formula; space group; case; theory; remark; result; experimental value
YAuOS; Cmme; -; TASK; -; calculated band gap 1.3 eV; -
Au2ZnSiS4; Pc, No. 7; -; PET-MAD-S 1.6 (machine-learned potential); -; formation energy -0.5 eV per atom; -
Fe-Ni compound FeNi5; Pmmm, No. 47; sheared by +2.25% between the [001] and [010] axes; PBEsol; -; net magnetic moment 1.0 μB per atom; -
CoI3 (cobalt iodide); C2/m, No. 12; -1.6% [010] uniaxial strain; rev-vdW-DF2; doubtful; hole mass (harmonic mean over directions) 1.363 m_e; -
PbCdSeTe; P3m1; -; PBEsol; -; formation energy -0.3 eV per atom; -
vacancy-ordered double perovskite K2SnBr6; Fm-3m, No. 225; -; r2SCAN; -; "density 3.730 g/cm³; mean distance to the nearest neighbour 2.871 Å; lattice constant a 10.64 Å; mean distance from the Br site to its first shell of neighbours 2.616 Å"; "a = 10.5 Å (J1_1 (K2PtCl6 type), diffraction); K2SnBr6 (phase not stated): density 3.783 g/cm³"
Cu4FeAl5; P4/mmm; -; LDA; -; "reflectance at 589 nm 69.43 %; refractive index at 589 nm 2.897; extinction coefficient at 589 nm 4.766; refractive index at 193 nm 1.187; extinction coefficient at 193 nm 2.189"; -
Ti4InAs3 (titanium indium arsenide); P63/mmc, No. 194; +2% (11-20) biaxial strain; mBEEF; -; density of states within about 0.4 eV of the Fermi level 0.667 states/eV per atom; -
CeBiTe (cerium bismuth telluride); P4/nmm, No. 129; -1.5% (100) biaxial strain; PBEsol; -; "spin polarisation near the Fermi level 88.00 %; largest spin moment on one atom 0.704 μB; energy relative to the unstrained cell 3.405 meV/atom; mean in-plane stress, positive in tension -1.330 GPa"; -
CdCl2; -; sheet; PBEsol+SOC; -; calculated band gap 3.9 eV; -
half-Heusler ErNiSb; F-43m, No. 216; -; WC; -; net magnetic moment 0.9 μB per atom; -
Ba3HfTiMnO9; P3m1, No. 156; -; HSE06; -; net magnetic moment 0.2 μB per atom; -
La4AsTe7; P-4m2; -; r2SCAN; -; formation energy -1.6 eV per atom; -
Pt2BiSbAs2; P21; -; PBEsol; -; density of states within about 0.4 eV of the Fermi level 0.194 states/eV per atom; -
SrTe3; P-421m; -; r2SCAN+D3(BJ); -; volume 32 Å³ per atom; -
Ti4Al2CN; P-31m, No. 162; -; PBEsol; -; formation energy -1.0 eV per atom; -